First-principles data

a-Si3N4 surface at coverages of 4.3 nm⁻² for NH2 and 4.3 nm⁻² for NH, etch step (*N)SiF3 + HF(g) + H2O(g) → *NH + H2O(g) + SiF4(g) (HF breaking the last Si-N back bond, with H2O as the proton's relay; once the site has reacted with 2 HF), surface Si with pre-reaction bonds to F of 1.58, 1.58 and 1.58 Å and to N of 1.67 Å, of which the 1.67 Å one breaks, lateral cell area 1.16 nm² by HSE06-D3(BJ)//r2SCAN+rVV10 (remark: r2SCAN+rVV10 missed its lab check on barriers; its edge-sharing tetrahedra may be unusually reactive; one patch of a glass that a learned potential made; one site of one small amorphous model; the surface is metastable, as it has a lower form) → E(TS) − E(separated reactants) 0.19 eV, transition-state energy relative to the adsorbed products 0.99 eV
amorphous GeSe, reaction Ge-Se + NH3 → Ge-NH2 + H-Se of one molecule with one Ge-Se bond, at one 2.4 Å bond picked as typical, with the attacked Ge bonded to 2 Se and 2 Ge, and the leaving Se to 2 Ge at an angle of 96° to the bond by r2SCAN on r2SCAN+rVV10 geometries (remark: barely checked against measurements; a learned potential made the glass; probably about 0.2 eV too low, to judge by coupled cluster on molecules; the highest of 2 saddles; the attacked bond doesn't fully break) → TS energy (relative to the isolated molecule and bare glass) 1.97 eV
hydroxylated α-cristobalite SiO2(101) with 4.9 single silanols per nm², reaction O-Co(C5H5)* + MeOH → O-Co(OMe)* + CpH (co-reactant's ligand exchange; following O-H* + CoCp2 → O-Co(C5H5)* + CpH; the grafted Co is bonded to one O and one OH of the surface), 1.63 nm² supercell by ωB97M-V//r2SCAN+rVV10 (remark: r2SCAN+rVV10 missed its lab check on barriers; a spin crossing wasn't calculated; the reference surface isn't in its lowest form; the reference surface relaxed to a lower form) → apparent activation energy (TS relative to the separated reactants) 0.25 eV, barrier for the back reaction of the adsorbed products 0.64 eV
a-SiCN:H (21 at.% H, Si46N32C26H28), reaction Si-N + HCl → Si-Cl + H-N of one molecule with one Si-N bond, at one 1.71 Å bond picked for a low transition state and as typical, with the attacked Si bonded to 1 H and 3 N, and the leaving N to 1 H and 2 Si at angles of 92° and 131° to the bond by PBE0-D3(BJ) on r2SCAN+rVV10 geometries (remark: barely checked against measurements; the glass is a bond-switching model; this glass's gap and easiest reactions may be those of defects; probably about 0.2 eV too low, to judge by coupled cluster on molecules; the highest of 2 saddles; the attacked bond doesn't fully break) → TS energy (relative to the isolated molecule and bare glass) -0.42 eV, activation barrier ΔE‡ referenced to the molecule's most stable precursor state at the bond 0.18 eV
amorphous SiO2 network averaging 1/6 OH group per Si atom (model stoichiometry Si36O75H6), reaction Si-OH + HBr → Si-Br + H2O of one molecule with one Si-OH bond, for cleavage of one typical Si–O bond of length 1.61 Å, Si center bound to 4 O, departing O bound to 1 H and 1 Si, Si–O–H angle 121° by r2SCAN on r2SCAN+rVV10 geometries (remark: barely checked against measurements; the glass is a bond-switching model; probably about 0.2 eV too low, to judge by coupled cluster on molecules; the highest of 2 saddles; includes a lasting rearrangement of the glass; a higher saddle may lie on the way) → TS energy (relative to the isolated molecule and bare glass) 1.31 eV
non-crystalline Al3O3N, reaction Al-O + NH3 → Al-NH2 + H-O of one molecule with one Al-O bond, typical-bond average, N = 3 by rev-vdW-DF2 on r2SCAN+rVV10 geometries (remark: barely checked against measurements; a learned potential made the glass; probably about 0.2 eV too low, to judge by coupled cluster on molecules; the search is unsure in glasses with a metal; at some sites the attacked bond doesn't fully break; at some sites it includes a lasting rearrangement of the glass; at some sites a higher saddle may lie on the way) → TS energy (relative to the isolated molecule and bare glass) 3.39 eV
non-crystalline Si4O5N2, reaction Si-N + HBr → Si-Br + H-N of one molecule with one Si-N bond, reaction at one 1.75 Å bond selected for a low product state, where the attacked Si has 2 O and 2 N ligands and the departing N binds 3 Si at 88° and 137° to that bond by r2SCAN+rVV10 (remark: barely checked against measurements; a learned potential made the glass; probably about 0.2 eV too low, to judge by coupled cluster on molecules) → TS energy (relative to the isolated molecule and bare glass) 0.57 eV, activation barrier ΔE‡ referenced to the molecule's most stable precursor state at the bond 0.85 eV
amorphous SiBCN with 8% H (modelled as Si28B24N54C8H10), reaction B-N + HBr → B-Br + H-N of one molecule with one B-N bond, at one 1.43 Å bond picked as typical, with the attacked B bonded to 2 N and 1 C, and the leaving N to 2 B and 1 Si at angles of 107° and 120° to the bond by PBE0-D3(BJ) on r2SCAN+rVV10 geometries (remark: barely checked against measurements; the glass is a bond-switching model; this glass's gap and easiest reactions may be those of defects; probably about 0.2 eV too low, to judge by coupled cluster on molecules; the highest of 2 saddles; the attacked bond doesn't fully break) → TS energy (relative to the isolated molecule and bare glass) 1.99 eV, activation barrier ΔE‡ referenced to the molecule's most stable precursor state at the bond 2.77 eV
non-crystalline CaMgSi2O6, reaction Si-O + NH3 → Si-NH2 + H-O of one molecule with one Si-O bond, one site chosen for a low-lying TS, d(Si–O) = 1.7 Å, ∠Si–O–Si = 126°, 5 O on the attacked Si, 2 Si on the leaving O by r2SCAN+rVV10 (remark: barely checked against measurements; a learned potential made the glass; other bonds change too; probably about 0.2 eV too low, to judge by coupled cluster on molecules; the search is unsure in glasses with a metal) → TS energy (relative to the isolated molecule and bare glass) 1.05 eV
OSG (SiCOH) with a Si-CH2-Si to Si-O-Si ratio of 1:3 (Si32C16O48H32 cell), reaction Si-O + CH3OH → Si-OCH3 + H-O of one molecule with one Si-O bond, attack on Si bonded to 3 O and 1 C, cleaving one typical 1.62 Å bond to O that bridges 2 Si at 133° by rev-vdW-DF2 on r2SCAN+rVV10 geometries (remark: barely checked against measurements; the glass is a bond-switching model; probably about 0.2 eV too low, to judge by coupled cluster on molecules; the highest of 2 saddles) → TS energy (relative to the isolated molecule and bare glass) 1.79 eV, activation barrier ΔE‡ referenced to the molecule's most stable precursor state at the bond 2.45 eV
amorphous Si28B6P4O75 (BPSG, 3 B : 2 P : 14 Si), reaction Si-O + HCl → Si-Cl + H-O of one molecule with one Si-O bond, search over bonds of this kind, lowest result by r2SCAN on r2SCAN+rVV10 geometries (remark: barely checked against measurements; the glass is a bond-switching model; probably about 0.2 eV too low, to judge by coupled cluster on molecules; a higher saddle may lie on the way) → TS energy (relative to the isolated molecule and bare glass) 1.03 eV
Cl-covered Ge(001)-2×1, reaction SiH2(g) + Cl* → SiH2Cl* (insertion in a surface bond) at a surface Ge atom, 2.56 nm² cell by HSE06-D3(BJ)//r2SCAN+rVV10 (remark: not checked against measurements; a barrierless path may exist; a lower path may exist; a structure isn't fully relaxed; other bonds change too) → apparent activation energy (TS relative to the separated reactants) -0.99 eV